* NbCr2O6 (Aea2): PBE+U lattice constant a 5.349 Å, unit-cell parameter b 15.92 Å, unit cell dimension c 5.391 Å
* GaSiTaO6 (P42nm), under 7.5 GPa pressure: PBE lattice constant a 4.495 Å, unit cell dimension c 8.722 Å, ρ 7.062 g/cm³, average nearest-neighbor distance 1.829 Å, mean distance between the silicon site and the 6 closest atoms 1.794 Å
* CsSnClI2 (Pmmm): PBEsol lattice constant a 4.515 Å, unit-cell parameter b 5.433 Å, unit cell dimension c 8.282 Å, ρ 4.421 g/cm³, average nearest-neighbor distance 3.160 Å, distance from tin to the closest atom in its first coordination shell 2.717 Å
* In5P2As2Sb (Imm2), +1.5% biaxial strain in the (001) plane: PBE lattice constant a 4.438 Å, unit-cell parameter b 22.25 Å, unit cell dimension c 6.065 Å, ρ 5.033 g/cm³, average nearest-neighbor distance 2.648 Å, distance from phosphorus to the closest atom in its first coordination shell 2.594 Å
* Hf2P (P-62m), +3% biaxial strain in the (0001) plane: r2SCAN lattice constant a 7.267 Å, unit cell dimension c 3.569 Å, ρ 11.84 g/cm³, average nearest-neighbor distance 2.699 Å, distance from phosphorus to the closest atom in its first coordination shell 2.578 Å, maximum first-shell bond length around phosphorus 2.992 Å
* TiMoCN (Cm), biaxially strained by -2.4% in the (001) plane: PBEsol lattice constant a 4.973 Å, unit-cell parameter b 8.639 Å, unit cell dimension c 5.716 Å, ρ 6.890 g/cm³, average nearest-neighbor distance 2.000 Å, distance from carbon to the closest atom in its first coordination shell 1.965 Å
* MgCdZnO3 (Cm), +1.5% biaxial strain in the (001) plane: r2SCAN lattice constant a 12.53 Å, unit-cell parameter b 3.391 Å, unit cell dimension c 7.864 Å, ρ 5.156 g/cm³, average nearest-neighbor distance 2.009 Å, distance from magnesium to the closest atom in its first coordination shell 1.954 Å
* Sn5O6 (P21/c), +1% uniaxial strain along [001]: PBE+D3(BJ) lattice constant a 13.43 Å, unit-cell parameter b 4.852 Å, unit cell dimension c 5.921 Å, ρ 5.945 g/cm³, average nearest-neighbor distance 2.095 Å, distance from tin to the closest atom in its first coordination shell 2.092 Å
* face-centered cubic Tl: PBEsol lattice constant a 4.844 Å, ρ 11.94 g/cm³, average nearest-neighbor distance 3.425 Å [experiment: Tl (α, hexagonal, P63/mmc): density 11.85 g/cm³ (293 K)]
* SrTiO3 (Imma), biaxially strained by -1.6% in the (001) plane: PBE lattice constant a 5.481 Å, unit-cell parameter b 7.743 Å, unit cell dimension c 5.637 Å, ρ 5.095 g/cm³, average nearest-neighbor distance 2.088 Å, distance from titanium to the closest atom in its first coordination shell 1.947 Å [experiment: unstrained SrTiO3 (Pm-3m): density 5.122 g/cm³ (293 K)]
* Ca2FePd2Sb4 (I4/mmm): PBE lattice constant a 4.465 Å, unit cell dimension c 42.07 Å
* ScGa2AlO6 (P4/mmm), under 6 GPa pressure: PBEsol lattice constant a 3.771 Å, unit cell dimension c 7.665 Å, ρ 4.683 g/cm³, average nearest-neighbor distance 1.969 Å, distance from scandium to the closest atom in its first coordination shell 1.885 Å, maximum first-shell bond length around scandium 2.050 Å